crystal & symmetry & theory & remark & E_f [eV/atom] \\
\hline
C2RuU2 & #139 & MACE-MPA-0 (machine-learned potential) & - & -0.30 \\
Co2Sn3Y3 & #12 & MS1 & doubtful: it includes the strain energy of another functional's geometry & -0.55 \\
ordered Ru2Si0.5Ge0.5 & #31 & SevenNet-0 (machine-learned potential) & - & -0.28 \\
AgCu2 & Cmcm & AM05 & - & 0.09 \\
CuSi2V5 & #115 & TM & doubtful: it includes the strain energy of another functional's geometry & -0.41 \\
Cd3I3Sb & #6 & GGA-PBEsol & - & -0.47 \\
Hf3Mo2Se9Te & #156 & r²SCAN+rVV10 & - & -1.03 \\
AuScTe2 & #166 & r²SCAN & - & -0.68 \\
Ta4V5 & #139 & GGA-PBEsol & - & 0.04 \\
Ir2Mg3Sc3 & #189 & LDA & - & -0.52 \\
YAlTa2O8 & I-4 & HSE & - & -3.14 \\
Fe3Ta2Zr & #123 & HSE & doubtful & 0.06 \\
CeCuIn2 & Cmcm & SevenNet-l3i5 (machine-learned potential) & doubtful: it relaxed to a cell whose proportions differ from the given one's by over 8% & -0.28 \\
S2Sb3 & #139 & optB88-vdW & - & 0.10 \\
LuO3Y & #167 & r²SCAN & - & -3.72 \\
AsBa4Se3 & #221 & rMS-RPBEl & - & -1.76 \\
Cd2SSeSnTe & #63 & GGA-PBEsol & - & -0.39 \\
La2PtLi & Pmc21 & GGA-PBEsol & - & -0.50 \\
Cu2GeTe4Zn & #39 & vdW-DF2 & doubtful: it includes the strain energy of another functional's geometry & -0.12 \\
NbPt2Se3Te3 & #156 & HSE06+D3(BJ) & doubtful: it includes the strain energy of another functional's geometry & -0.48 \\
S3SiSr & #221 & TM & - & -1.06 \\
FePdPt2 & #44 & HSE & doubtful: it includes the strain energy of another functional's geometry & -0.27 \\
AuIn2Ni2 & #156 & MACE-MPA-0 (machine-learned potential) & - & -0.16 \\
Ga5RuU & #123 & GGA-PBEsol & not the ground state & -0.33 \\
CdCu2O4 & #88 & SevenNet-l3i5 (machine-learned potential) & - & -0.69 \\
AgMgY2 & #123 & r²SCAN & - & -0.23 \\
HfMoS3Te & #156 & MS-PBEl & doubtful: it includes the strain energy of another functional's geometry & -0.70 \\
AlCHfN & #156 & OFR2 & doubtful: it includes the strain energy of another functional's geometry & -0.61 \\
CaFeNiSi2 & F222 & OFR2 & doubtful: it includes the strain energy of another functional's geometry & -0.56 \\
AgScSe2 & #166 & r²SCAN & - & -1.25 \\
CuNi4Pt3 & #139 & GGA-PBEsol & - & -0.06 \\
Cd3HgS2Se2 & R3m & r²SCAN+rVV10 & doubtful: it includes the strain energy of another functional's geometry & -0.61 \\